First-principles data

We ran LDA on Al1 As2 Hf5 Zr1 in Amm2, No. 38 (remark: doubtful: it includes the strain energy of another functional's geometry) and found that its energy of mixing ΔE_mix (reference states: Zr6AlAs2 and Hf6AlAs2, both in space group P-62m) is 13.77 meV atom⁻¹.